Computed values

Compound	Space group	System	Method	Remark	Result	experiment
Ge1 O2	P6₂22, No. 180	external pressure of 6 GPa	DFT-LDA	doubtful	lattice constant c 5.924 Å; mean distance to the nearest neighbour 1.705 Å; shortest distance from Ge to another atom 1.705 Å	-
ScYGa2N4	R3m	-	GGA-PBE	doubtful	lattice constant c 30.80 Å	-
α-V₂O₅	-	external pressure of 1 GPa	PBE+D3(BJ)	doubtful	lattice constant c 4.263 Å	V2O5 (Pmmn): a = 11.51, c = 4.37 Å (single crystal, on the paper's own axes)
As1 Cu1 Te2	P-4m2, No. 115	-	GGA-PBEsol	doubtful	lattice constant c 5.158 Å	-